r²SCAN run on L10 CuNi finished: reflectance (450 nm) = 56 %, reflectance (550 nm) = 60 %, reflectance (633 nm) = 61 %, reflectance (650 nm) = 61 %
r²SCAN run on Tb11Ni4In9 (Cmmm) finished: energy of formation = -0.63 eV/atom
r²SCAN run on LaRhF7 (P21/c) finished: electrons per atom (filled shells, La 5d) = 0.9, band centre from the valence band top (filled shells, La 5d) = -3.91 eV, electrons per atom (filled shells, La 4f) = 0.2, band centre from the valence band top (filled shells, La 4f) = -3.14 eV, electrons per atom (filled shells, Rh 4d) = 6.6, band centre from the valence band top (filled shells, Rh 4d) = -3.24 eV
r²SCAN run on Ta4W3 (I4/mmm) finished: colour CIELAB (L*) = 78, colour CIELAB (a*) = 1, colour CIELAB (b*) = 2, colour CIELAB (C*) = 2
r²SCAN run on GaLa₂Sn₂ (C2/m) finished: permittivity at 633 nm (ε1) = 7.4, permittivity at 633 nm (ε2) = 22
r²SCAN+rVV10 run on CeFrTe₃Zn (Cmcm) finished: electron density of states mass = 18 m_e, effective density of conduction states at 300 K = 1.9e+21 per cm³, distance to the next conduction band of its spin = 0.00 eV, hole density of states mass = 28 m_e, effective density of valence states at 300 K = 3.8e+21 per cm³, distance to the next valence band of its spin = 0.00 eV
HSE run on AsPdSn (P2₁/c) finished: calculated band gap with spin-orbit coupling = 0.00 eV
r²SCAN run on AgS₈Ti₄ (R3̄m) finished: wavelength (dip in reflectance) = 440 nm, reflectance (dip in reflectance) = 24 %
r²SCAN+rVV10 run on AgBaBi₂In (I4̄m2) (remark: elastically unstable) finished: elastic constant (C11) = 70.4 GPa, elastic constant (C12) = 15.8 GPa, elastic constant (C13) = 35.4 GPa, elastic constant (C33) = 64.8 GPa, elastic constant (C44) = -6.3 GPa, elastic constant (C66) = 10.7 GPa
r²SCAN run on Ba2IrO4 (I41/acd) finished: mean Bader charge (Ba) = 1.55 e, mean Bader charge (Ir) = 1.71 e, mean Bader charge (O) = -1.20 e
r²SCAN run on Cu₅Ni₆Pd (Immm) finished: site moments (Pd) = 0.22 μB
r²SCAN run on BBeMoW (Amm2) finished: nearest neighbours (Be–B) = 1.94 Å, nearest neighbours (W–B) = 2.34 Å, nearest neighbours (Mo–Be) = 2.35 Å
r²SCAN run on C₂CaMn₂ (I4/mmm) finished: permittivity at 633 nm (ε1) = 1.8, permittivity at 633 nm (ε2) = 12
r²SCAN+U run on Ra2MnZrO6 (Fm-3m) finished: net moment = 0.00 μB/atom
r²SCAN run on LaYO3 (Ibca) finished: elastic constant (C11) = 185 GPa, elastic constant (C12) = 103 GPa, elastic constant (C13) = 106 GPa, elastic constant (C22) = 191 GPa, elastic constant (C23) = 107 GPa, elastic constant (C33) = 194 GPa
r²SCAN run on Al₂Au₈Cr (C2/m) finished: energy of formation = -0.19 eV/atom
r²SCAN+rVV10 run on HfSe₄Sn (C2/m) finished: interband ε2 (0.5 eV) = 0.31, interband ε2 (0.75 eV) = 0.79, interband ε2 (1 eV) = 4.3, interband ε2 (1.25 eV) = 3.7, interband ε2 (1.5 eV) = 3.6, interband ε2 (2 eV) = 8.6
r²SCAN run on CaAgAl3 (Cmcm) finished: unscreened plasma energy of free electrons = 5.05 eV, least unscreened plasma energy over polarisations = 4.60 eV, lowest plasmon = 12.53 eV, sunlight absorbed by an opaque piece = 38 %, daylight through a 10 nm film = 22 %, width of hyperbolic range = 0.00 eV
r²SCAN run on LuNi₄P₂ (P4₂/mnm) finished: nearest neighbours (Ni–P) = 2.27 Å, nearest neighbours (Lu–P) = 2.76 Å
r²SCAN run on AgO₆TeTi (C2/c) finished: Neel temperature = 30 K, mean field temperature = 82 K, Curie Weiss temperature = -97 K, magnon bandwidth = 46 meV, fastest magnon speed = 42 km/s, slowest magnon speed = 7.6 km/s
r²SCAN run on Al₈MgY₃ (R3m) finished: nearest neighbours (Al–Al) = 2.74 Å, nearest neighbours (Y–Al) = 3.19 Å, nearest neighbours (Mg–Al) = 3.21 Å
r²SCAN run on Ir₂Ni₃Zn (P1̄) finished: energy of formation = -0.04 eV/atom
r²SCAN with spin–orbit coupling run on C₁₈H₁₄ClP (P1̄) finished: valence spin splitting = 0.00 meV, valence spin splitting coefficient α = 0.00 eV Å, conduction spin splitting = 0.00 meV, conduction spin splitting coefficient α = 0.00 eV Å
r²SCAN+rVV10 run on SnTeU (P4/nmm) finished: interband ε2 (3 eV) = 11, interband ε2 (5 eV) = 10